Computed values

## wolframite InTaO4 (space group P2/c), (010) surface, 17.4 Å film
LDA results
electron affinity χ: 4.28 eV

## ordered CuCl0.5I0.5 (space group #26)
PET-OMAD-S (machine-learned potential) results
frequency of the lowest Γ-point optical mode (negative values denote imaginary frequencies): 31.89 cm-1

## C (carbon) (space group #227)
HSE06@PBE results
calculated VBM–CBM gap: 5.23 eV
lab value: band gap = 5.45 eV (diamond, 298 K)

## ordered Cd0.5Zn0.5Cl2 (space group #12)
PBE+D3(BJ) results
G_VRH: 11.23 GPa
E_VRH: 29.02 GPa